## m-hafnium(IV) oxide, Si–Sn defect pair (Si_Hf–Sn_Hf), charge -1, spin 1/2, about C1 symmetry, nucleus: Si with 4 O at 1.65 to 1.72 Å, part of the defect, 3.92 Å from the atom with the most spin
HSE06 hybrid DFT results
remark: this charge is never the stable one; the isotropic part lacks core polarization
weakest principal silicon-29 hyperfine coupling: -20.4 MHz
intermediate-magnitude principal value of the ²⁹Si hyperfine tensor: -20.9 MHz
²⁹Si principal hyperfine coupling constant of largest magnitude: -23.5 MHz